First-principles data

## CaNi<sub>2</sub>P<sub>2</sub> (calcium nickel phosphide) [I4/mmm], (101) facet, half a plane of Ca termination above Ni
r2SCAN results
outward displacement of the outermost Ca atoms relative to the slab centre: -0.14 Å

## Zr<sub>8</sub>C<sub>3</sub>N<sub>2</sub> [C2/m], (110) facet, 2 Zr termination above CN
r2SCAN results
outward displacement of the outermost Zr atoms relative to the slab centre: -0.12 Å

## ordered NiGe<sub>0.5</sub>Si<sub>0.5</sub> [P2<sub>1</sub>/m], (100) facet, half a plane of Ni termination above Si
r2SCAN results
outward displacement of the outermost Ni atoms relative to the slab centre: -0.22 Å

## intermetallic Y<sub>3</sub>Ni<sub>4</sub>Al<sub>2</sub> [C2/m], (010) facet, Y<sub>3</sub>Ni<sub>4</sub>Al<sub>2</sub> termination above Y<sub>3</sub>Ni<sub>4</sub>Al<sub>2</sub>
r2SCAN results
outward displacement of the outermost Al atoms relative to the slab centre: -0.01 Å

## SrGaH5 [Pnma], (001) surface, ending in H (out of GaH3) over GaH2 (out of GaH3) and 2 H
r2SCAN results
outward displacement of the outermost H atoms relative to the slab centre: 0.06 Å

## Ba4Ti3O10 [I4/mmm], (100) surface, ending in Ba4Ti3O10 over Ba4Ti3O10
r2SCAN results
outward displacement of the outermost Ba atoms relative to the slab centre: -0.07 Å
outward displacement of the outermost Ti atoms relative to the slab centre: -0.16 Å

## ScCuSi (scandium copper silicide) [P-62m], (10-10) facet, Sc termination above Si
r2SCAN results
outward displacement of the outermost Sc atoms relative to the slab centre: -0.10 Å

## RbZn<sub>2</sub>HP<sub>2</sub>O<sub>8</sub> [P-1], (010) facet, O termination above ZnO
r2SCAN results
outward displacement of the outermost O atoms relative to the slab centre: 0.04 Å

## D03 Fe<sub>3</sub>Ge, (111) facet, half a plane of Ge termination above Fe
r2SCAN results
outward displacement of the outermost Ge atoms relative to the slab centre: -0.15 Å

## Na3HoCl6(001) slab [P2_1/c], NaCl termination above Cl
r²SCAN+rVV10 results
outward displacement of the outermost Cl atoms relative to the slab centre: 0.09 Å
outward displacement of the outermost Na atoms relative to the slab centre: -0.47 Å

## Ir<sub>5</sub>Mg<sub>2</sub>SiB<sub>2</sub> [P4/mbm], (110) facet, half a plane of Si termination above 2 Ir
r2SCAN results
outward displacement of the outermost Si atoms relative to the slab centre: -0.28 Å

## Ni2CuSn [Fm-3m], (111) surface, ending in half a plane of Cu over Ni
r2SCAN results
outward displacement of the outermost Cu atoms relative to the slab centre: -0.28 Å

## Ta<sub>4</sub>SiC<sub>2</sub> [Cmcm], (001) facet, half a plane of TaSi termination above Ta
r2SCAN results
outward displacement of the outermost Si atoms relative to the slab centre: -0.11 Å
outward displacement of the outermost Ta atoms relative to the slab centre: -0.25 Å

## In<sub>3</sub>TeSe<sub>3</sub> [R-3], (11-23) facet, 2 Se termination above Se
r²SCAN+rVV10 results
outward displacement of the outermost Se atoms relative to the slab centre: 0.20 Å

## GdNiP (gadolinium nickel phosphide) [P6<sub>3</sub>/mmc], (10-10) facet, 0.5 Gd (out of 2 Gd) termination above Ni (out of NiP), P (out of NiP), 1.5 Gd (out of 2 Gd) and NiP
r2SCAN results
outward displacement of the outermost Gd atoms relative to the slab centre: -0.32 Å

## Na<sub>3</sub>Sr<sub>3</sub>GaP<sub>4</sub> (sodium strontium gallium phosphide) [P6<sub>3</sub>mc], (10-10) facet, Sr termination above 2 Na
r²SCAN+rVV10 results
outward displacement of the outermost Sr atoms relative to the slab centre: -0.13 Å